Computed values

Task: estimate the r2SCAN meta-GGA result for NS<sub>3</sub>Y<sub>3</sub> (Pnma).
Answer: gravimetric heat capacity at constant volume (298 K) 0.410 J/(g K)

Task: estimate the r2SCAN meta-GGA result for CaMgO<sub>7</sub>Si<sub>2</sub>Sr (P2<sub>1</sub>).
Answer: gravimetric heat capacity at constant volume (298 K) 0.648 J/(g K)

Q: What does r2SCAN+U give for Ni<sub>2</sub>O<sub>6</sub>SbSc (R3)?
A: The gravimetric heat capacity at constant volume (298 K) is 0.495 J/(g K).

Task: estimate the r2SCAN+rVV10 result for Sr3As2 (P-3m1).
Answer: gravimetric heat capacity at constant volume (298 K) 0.294 J/(g K)